Computed values

AgSe3I (Pmna), S_{Se} center (3-fold site), sublattice concentration 1/24; r²SCAN+D3(BJ) (remark: doubtful: it includes the strain energy of another functional's geometry); energy of substitution 0.00 eV
PdSr2Ba3 (Immm), (100) facet, 8.7 Å thick film; LDA; theoretical electronic band gap 0.00 eV
Zn2MnN3 (Cmc21), (100) facet, 14.1 Å thick film; PET-OMat-S (machine-learned potential) (remark: not the ground state); γ_surf 0.99 J m-2
Al4Si (I4/m), (001) facet, 14.1 Å thick film; r²SCAN; average nearest-neighbor distance 2.746 angstrom; separation of the film's two opposite outermost atomic planes 11.94 angstrom; smallest interatomic separation 2.697 angstrom
Al5PAsSb3 (Imm2), (010) surface, 4.2 Å film; SOGGA; ionisation energy 4.89 eV
MgZrCo4 (F-43m), In substituting for Mg, 1 in 4; r²SCAN; energy of substitution -0.18 eV
Heusler TiCo2Al (Fm-3m), Pb substituting for Al, 1 in 8; r²SCAN; energy of substitution 2.43 eV
Ru2CoNiGe4 (Cm), (010) surface, 9.3 Å film; PET-OMat-S (machine-learned potential); γ_surf 1.52 J m-2
CuRh5Fe4 (P4/mmm), (101) facet, 11.7 Å thick film; PET-OMat-S (machine-learned potential); γ_surf 2.25 J m-2
ordered Ga0.5Al0.5P0.5Sb0.5 (Cm), (010) facet, 10.2 Å thick film; PBEsol; γ_surf 0.56 J m-2
Au2Pd3Ca (P6/mmm), La_{Ca} center, sublattice concentration 1/6; MGGAC; electronic density of states near the Fermi level (within about 0.4 eV) 0.458 states/eV per atom
La3AuS6 (P-1), (110) surface, 3.6 Å film; EV93; ionisation energy 4.93 eV
ScPtPdIn (F-43m), Ge substituting for In, 1 in 8; PBEsol; electronic density of states near the Fermi level (within about 0.4 eV) 0.481 states/eV per atom
SnAuMg2 (P4/mmm), (110) facet, 11.5 Å thick film; HSE03+SOC; theoretical electronic band gap 0.00 eV
BeSrAsH (P3m1), (11-20) facet, 7.9 Å thick film; r²SCAN; γ_surf 0.81 J m-2
Ba2C2Br (C2/c); LDA (remark: doubtful: it includes the strain energy of another functional's geometry); E_form -0.74 eV per atom
ScLiNa2Cl6 (R3), Cd_{Na} center (site 2 of 2), sublattice concentration 1/6; r²SCAN; net magnetic moment of the simulation cell (spin only) 1 μB; highest spin magnetic moment among all atomic sites 0.422 μB
CdSiN2 (Pna21), (010) facet, 13.3 Å thick film; PBEsol; γ_surf 1.88 J m-2
Al2InIr3 (P4/mmm), N_{i}× center, calculated in a cell of 24 atoms; r²SCAN-L; electronic density of states near the Fermi level (within about 0.4 eV) 0.282 states/eV per atom
Al3Ag7 (Pm), Cd_{Ag} center (site 3 of 7), sublattice concentration 1/28; r²SCAN+SOC; electronic density of states near the Fermi level (within about 0.4 eV) 0.236 states/eV per atom
InAuMgCa, slab model of the (110) surface, approximately 12 Å thick, indexed in the ordered unit cell, with Zn on the outermost In sites; HSE12s (remark: doubtful); electronic density of states near the Fermi level (within about 0.2 eV) 0.506 states/eV per atom
VHf2NaF11 (C2/m), v_{F}× center (site 5 of 5), calculated in a cell of 30 atoms; HSE06; mean outward displacement of first-shell atoms from the defect site -0.057 angstrom; maximum host-atom displacement Δr_max 0.275 angstrom
PdSbF6 (Fm-3m), neutral Sb vacancy, 32-atom cell; r²SCAN; mean outward displacement of first-shell atoms from the defect site 0.447 angstrom; maximum host-atom displacement Δr_max 0.447 angstrom
CuAg9 (C2/m), (100) facet, 9.9 Å thick film; r²SCAN+D3(BJ)-ATM; electronic density of states near the Fermi level (within about 0.2 eV) 0.242 states/eV per atom
ordered W0.25Mo0.75S1.75Se0.25 (Cm), Se_{S}× center (site 7 of 7), pure-element reservoirs, 24-atom supercell; r²SCAN+D3(BJ); defect formation enthalpy ΔHf 0.52 eV
ScPtAgIn (F-43m), (110) surface, 11.6 Å film; HSE06 (remark: doubtful); electronic density of states near the Fermi level (within about 0.2 eV) 0.371 states/eV per atom
CdZn2PbSSe3 (Pmm2); PBEsol (remark: doubtful); conduction-band effective mass 0.61 m₀
BiIn2SbO8 (Immm); r²SCAN; average distance from Sb to its 6 nearest neighbors 2.009 angstrom
Co2In3 (P-3m1), (0001) surface, 10.5 Å film; PBEsol; electronic density of states near the Fermi level (within about 0.2 eV) 0.934 states/eV per atom; near-EF spin polarization -14.51 %; highest spin magnetic moment among all atomic sites 0.383 μB
ZnCd2S2Te (Imm2), (100) facet, 6.2 Å thick film; PBEsol (remark: doubtful: the cells may differ in a second way, such as a distortion that only some of them made, so their differences needn't come from the stated change); theoretical lowest direct bandgap 1.499 eV
omega-phase Ti, Sc_{Ti} center (14-fold site), sublattice concentration 1/36; r²SCAN+D3(BJ); electronic density of states near the Fermi level (within about 0.4 eV) 0.963 states/eV per atom
Ni3Rh3Ta2 (Pmmm), Ni_{Rh}× center (site 1 of 3), pure-element reservoirs, 32-atom supercell; PET-OMat-S (machine-learned potential); defect formation enthalpy ΔHf 0.61 eV